CH₃CH(CH₃)OH* → CH₃C(CH₃)OH* + H* on Mo(110) precovered with 5.3 Br/nm² (1.12 nm² cell) was studied in rev-vdW-DF2 (remark: this method missed its lab check on clean surfaces' barriers; the layer rearranges into a higher form than its reference, and a lower one may exist), where its activation energy from the adsorbed reactant equals 1.31 eV, its ETS − E(gas-phase reactant) equals 0.55 eV and its ETS(covered) − ETS(clean), both relative to the gas phase equals 0.69 eV.

Within optB88-vdW//rev-vdW-DF2, the decomposition Al(CH₃)₃I* → Al(CH₃)₂I* + CH₃* on θ-CuAl₂(101) with Al/Cu termination (remark: the same calculation in rev-vdW-DF2 missed its lab check) is found to have an activation energy from the adsorbed reactant of 0.65 eV.

the reaction Hf(CH3O)(MeCp)2(NH2)* → Hf(CH3OH)(MeCp)2(NH)* on Hf/N-terminated HfN(100) was studied in optB88-vdW//rev-vdW-DF2 (remark: the same calculation in rev-vdW-DF2 missed its lab check; the barrier may be far too high, as the path may not begin at the reactant's lowest pose), where its activation energy from the adsorbed reactant equals 3.02 eV.

Within optB88-vdW//rev-vdW-DF2, the reaction Ir(hfac)(CO)2* → Ir(CF3C(O)CC(CF3)O)(CO)2* + H* on Ir(211) precovered with 1.1 hfac per nm² (1.82 nm² cell, hfac: hexafluoroacetylacetonate) (remark: the same calculation in rev-vdW-DF2 missed its lab check on clean surfaces' barriers) is found to have an activation energy from the adsorbed reactant of 1.56 eV, an ETS − E(gas-phase reactant) of -2.43 eV and an ETS(covered) − ETS(clean), both relative to the gas phase of 0.06 eV.